Simulation summary

With MACE-MPA-0 (machine-learned potential), we obtain for InAlNSb (P3m1, No. 156) a formation enthalpy of -0.1 eV atom⁻¹.
Calculations on AlGaPSb (Pm) (1 + 1 superlattice) with PW91 (remark: doubtful: it includes the strain energy of another functional's geometry) yield a formation enthalpy of -0.3 eV atom⁻¹.
With RPBE, we obtain for In2MnAlO6 (P-3m1) (2 + 2 superlattice) (remark: doubtful: it includes the strain energy of another functional's geometry) a formation enthalpy of -1.8 eV atom⁻¹.
Calculations on MnCoCuAl (P4mm, No. 99) with PBE (remark: not the ground state) yield a formation enthalpy of -0.2 eV atom⁻¹.
With PBEsol, we obtain for Rb2NaAuO (P4/mmm, No. 123) a formation enthalpy of -0.7 eV atom⁻¹.
With PET-OMat-S (machine-learned potential), we obtain for Fe2MnCoB4 (Pm) (2 + 2 superlattice) a formation enthalpy of -0.4 eV atom⁻¹.
With PET-OMAD-S (machine-learned potential), we obtain for a nanosheet of GeBiSbTe4 (remark: doubtful: it includes the strain energy of another functional's geometry) a formation enthalpy of -0.1 eV atom⁻¹.
With PBEsol, we obtain for ordered CaMgAsI0.5Br0.5 (Pmm2, No. 25) (superlattice period 1 + 1) a formation enthalpy of -1.0 eV atom⁻¹.
Calculations on Cd2PCl (P3m1, No. 156) with PET-MAD-S 1.6 (machine-learned potential) yield a formation enthalpy of -0.5 eV atom⁻¹.
With PET-OMat-S (machine-learned potential), we obtain for FeCoB2 (Pbcm, No. 57) (superlattice period 2 + 2) (remark: not the ground state) a formation enthalpy of -0.4 eV atom⁻¹.
With r²SCAN, we obtain for Sn4SSe3 (Pm) (remark: doubtful: it includes the strain energy of another functional's geometry) a formation enthalpy of -0.4 eV atom⁻¹.
Calculations on TiCl4 (P2/c, No. 13) with LDA yield a formation enthalpy of -1.8 eV atom⁻¹.
Calculations on a sheet of In2S3 with PBE+D3(BJ) yield a formation enthalpy of -0.6 eV atom⁻¹.
Calculations on TaNbAsP (Pmm2) (1 + 1 superlattice) with PET-OMat-S (machine-learned potential) yield a formation enthalpy of -0.8 eV atom⁻¹.
Calculations on CoCuAs4 (P-1, No. 2) with PBE yield a formation enthalpy of -0.1 eV atom⁻¹.
Calculations on Ge2SnSiO8 (P1) (2 + 2 superlattice) with PBEsol yield a formation enthalpy of -1.9 eV atom⁻¹.
Calculations on Ga2InN3 (P3m1) with PBE yield a formation enthalpy of -0.2 eV atom⁻¹.
Calculations on CsVBr3 (P63/mmc, No. 194) with RPBE (remark: not the ground state; doubtful: it includes the strain energy of another functional's geometry) yield a formation enthalpy of -1.5 eV atom⁻¹.
With PBEsol, we obtain for kesterite Cu2ZnSnSe4 (I-4) a formation enthalpy of -0.4 eV atom⁻¹. Experimentally, it has a formation enthalpy of -391.91 kJ/mol (298 K, calorimetry from elements).
Calculations on CoNiAsP (P3m1, No. 156) (superlattice period 1 + 1) with SevenNet-0 (machine-learned potential) yield a formation enthalpy of -0.4 eV atom⁻¹.
With optB88-vdW, we obtain for Ni7Sn2Si2 (P3m1, No. 156) (superlattice period 4 + 4) (remark: doubtful: it includes the strain energy of another functional's geometry) a formation enthalpy of -0.2 eV atom⁻¹.
Calculations on NbMoN2 (P-3m1, No. 164) with MACE-MPA-0 (machine-learned potential) yield a formation enthalpy of -0.7 eV atom⁻¹.
Calculations on AgAuYTlO4 (P-6m2) (2 + 2 superlattice) with SevenNet-0 (machine-learned potential) yield a formation enthalpy of -1.4 eV atom⁻¹.
With PBE, we obtain for TiNbC (P3m1) a formation enthalpy of -0.6 eV atom⁻¹.
With LDA, we obtain for ThZn2 (P6/mmm, No. 191) (remark: doubtful: it includes the strain energy of another functional's geometry) a formation enthalpy of -0.2 eV atom⁻¹.
With LDA, we obtain for 3R-MoSSe (R3m) (remark: doubtful: it includes the strain energy of another functional's geometry) a formation enthalpy of -0.9 eV atom⁻¹.
With rev-vdW-DF2, we obtain for a nanosheet of PbSb2Te4 a formation enthalpy of -0.1 eV atom⁻¹.
Calculations on ordered Ta0.5Nb0.5WGeSi3 (Pc, No. 7) (superlattice period 2 + 2) with r²SCAN yield a formation enthalpy of -0.3 eV atom⁻¹.
With PBEsol, we obtain for BaLaAl2Si2 (P6mm, No. 183) (superlattice period 1 + 1) a formation enthalpy of -0.4 eV atom⁻¹.
With r2SCAN+rVV10, we obtain for Ta2N (R-3m, No. 166) a formation enthalpy of -0.9 eV atom⁻¹. In experiments on Ta2N (hexagonal), the formation enthalpy is -0.935 eV/atom (298 K).
With PBE+D3(BJ), we obtain for Au3CuSb4 (P2/m, No. 10) a formation enthalpy of 0.0 eV atom⁻¹.
Calculations on BaSrZnMoO6 (F-43m, No. 216) (superlattice period 1 + 1) with revPBE (remark: doubtful: it includes the strain energy of another functional's geometry) yield a formation enthalpy of -2.1 eV atom⁻¹.